Simulation summary

According to r2SCAN+D3(BJ), an Au substitutional on Te (6-fold site) in rhombohedral Te4O9 (space group R-3) (1 out of 8) has a lattice constant c of 14.31 Å.
At the hybrid DFT (HSE06) level, an As substitutional on Sb (site 1 of 3) in monoclinic BiSb3S6 (space group P2_1/m) (As doping level: 16.7%) (remark: doubtful) shows a lattice constant c of 12.00 Å.
At the HSE06+D3 level, orthorhombic AuAsSe (space group Pca2_1) (remark: doubtful: two programs disagree under rev-vdW-DF2) shows a lattice constant c of 8.119 Å.
At the DFT (r2SCAN) level, a Pb substitutional on P in tetragonal ZrP2S6 (space group P4_2/m) (1 out of 8) shows a lattice constant c of 9.496 Å, a mean distance from the doped site to its 4 nearest neighbours of 2.610 Å and a change in volume per atom of 6.457 %.